Calculated properties

MnPt7 in Fm-3m was studied in PBEsol (remark: not the ground state), where its longitudinal wave speed cL in a polycrystal equals 4.388 km/s, its transverse acoustic velocity vT in polycrystalline form equals 2.102 km/s and its θD^el equals 286.3 K. Within TASK, ordered Cd₀.₈Mg₀.₂Te in I4̄m2 is found to have a CBM effective mass of 0.16 m0. Ti₂NbAl₅ in Pmmm was studied in MACE-MPA-0 (machine-learned potential), where its bulk modulus K equals 135 GPa. Within HISS, Li₂PbGeCl₆ in R3 is found to have a calculated bandgap of 5.20 eV. Sr₅CaSn₂O₂ in I4/mmm was studied in vdW-DF2, where its bulk modulus K equals 44 GPa. Within SevenNet-l3i5 (machine-learned potential), Y₂ScInN₄ in Cmmm (uniaxial strain ∥ [010]: -2%) is found to have a lowest optical phonon frequency at Γ (imaginary shown as negative) of 99.07 cm⁻¹. Within TASK, Sr₂HgO₂Cl₂ in C2/m ((001) plane strained biaxially by +1%, remaining dimensions unchanged) is found to have a calculated minimum vertical band gap of 5.242 eV. Within MACE-MPA-0 (machine-learned potential), Ca2SnS3 in P-3m1 is found to have a C44 of 42.02 GPa, a ν (Hill average) of 0.256, a longitudinal wave speed cL in a polycrystal of 5.494 km/s, a transverse acoustic velocity vT in polycrystalline form of 3.148 km/s and a θD^el of 359.3 K. TiTaCd2 in P4/mmm was studied in PBEsol, where its formation energy from the elements equals 0.13 eV atom⁻¹. MgTa₂S₆ in C2/m was studied in LDA (remark: doubtful: it includes the strain energy of another functional's geometry), where its formation energy from the elements equals -0.93 eV atom⁻¹. Within PET-MAD-S 1.6 (machine-learned potential), In₅GaAs₃PSb₂ in P1 (-1.2% equibiaxial strain in (010)) (remark: without LO-TO splitting) is found to have a highest Γ-point phonon frequency of 306 cm⁻¹. MgCa₃O₄ in P4̄3m was studied in MACE-MPA-0 (machine-learned potential), where its formation energy from the elements equals -2.84 eV atom⁻¹. Ca₄N₂ClI in R3̄m was studied in PBEsol, where its V/N equals 20.2 Å³/atom. Within PBEsol, Nb₂Ga in I4/mmm is found to have a ρ(300 K) of 42.6 μΩ·cm. Within HSE06, HfZrO4 in P-4m2 (at 5 GPa) is found to have a calculated bandgap of 5.68 eV. Within mBEEF, Nb₂Mn₃Si in R3̄m (remark: doubtful: it includes the strain energy of another functional's geometry) is found to have a formation energy from the elements of -0.21 eV atom⁻¹.